PBEsol predicts that CaAuAs (P6$_3$mc) has a lattice parameter along the a axis of 4.401 angstrom, a cell parameter along the c axis of 7.801 angstrom, a mass density of 7.918 g/cm³, an average nearest-neighbor distance of 2.742 angstrom and a separation of the closest pair of atoms of 2.553 angstrom.
HSE06+D3(BJ) gives a 2D slab of In$_2$Ga$_2$Se$_5$Te (Cm) (2 ML) (remark: doubtful) a valence band maximum below the vacuum level of 6.20 eV.
BEEF-vdW gives a (11-20)-oriented surface of Hf$_2$CSb (P6$_3$/mmc) (d$_{slab}$ = 8.4 Å) (remark: doubtful: it includes the strain energy of another functional's geometry) a γ$_{surf}$ of 1.78 J m⁻².
r2SCAN gives In$_6$Al$_5$GeP$_{10}$Sb$_2$ (P3m1) (mid pair) (remark: doubtful: the reference from which the result counts may be unsound) a pair interaction energy E$_{int}$ (negative values indicate attraction) of 0.132 eV.
v2-sregTM predicts that a (110)-oriented film of Sr$_2$MgZn (ca. 8 Å thick) has an electron work function of 2.97 eV.
HISS gives a (010)-oriented surface of CdHg$_2$Zn$_2$Se$_5$ (Imm2) (d$_{slab}$ = 6.3 Å) a valence band maximum below the vacuum level of 6.07 eV.
r2SCAN predicts that Rb$_2$GeClBr$_3$ (Immm) has a heat of formation of -1.56 eV per atom.
r2SCAN+D3(BJ)-ATM predicts that a (010)-oriented surface of KRuO$_3$ (P2$_1$/c) (d$_{slab}$ = 8.2 Å) (remark: doubtful: it includes the strain energy of another functional's geometry) has a γ$_{surf}$ of 0.57 J m⁻².
mTASK predicts that the O$_{\mathrm{F}}$ defect in NaSrGaF$_6$ (P312) (5.56% O-doped) has a total magnetization of the cell of 0.998 μB and a largest atomic spin magnetic moment of 0.794 μB.
r2SCAN predicts that the neutral Ga$_{\mathrm{i}}$ defect in Mg$_3$Y$_3$Au$_2$Ga (P-62m) (27-atom supercell, elemental reference states) has a defect formation enthalpy ΔH$_f$ of 1.22 eV.
optB88-vdW predicts that the Mo$_{\mathrm{Fe}}$ defect (next to 4 Al and 10 Fe) in Fe$_3$Al (P4/mmm) (site fraction 1/24) (remark: doubtful: it includes the strain energy of another functional's geometry) has an energy of substitution of 0.76 eV.
PBEsol predicts that the neutral v$_{\mathrm{N}}$ defect (site 3 of 3) in Hf$_5$TiN$_5$ (C2/m) (33-atom supercell, elemental reference states) has a defect formation enthalpy ΔH$_f$ of 3.82 eV.
HSE06 gives the Ga$_{\mathrm{As}}$ defect (5-fold site) in LaRhCoAs$_2$ (P4/nmm) (25% Ga-doped) a density of electronic states g(E) within roughly 0.4 eV on either side of the Fermi level of 0.317 states/eV per atom.
PBEsol predicts that the Pb$_{\mathrm{Sb}}$ defect in Au$_3$Sb$_2$ (R-3m) (site fraction 1/14) has a density of electronic states g(E) within roughly 0.4 eV on either side of the Fermi level of 0.428 states/eV per atom.
HSE06 predicts that the (101) surface of Ti5AlPb2 (I4/mcm) (9.3 Å film) has a density of electronic states g(E) within roughly 0.2 eV on either side of the Fermi level of 0.737 states/eV per atom.
r2SCAN+D3(BJ) gives a (010)-oriented surface of NbVO$_5$ (P2$_1$/m) (d$_{slab}$ = 7.4 Å) a valence band maximum below the vacuum level of 7.13 eV.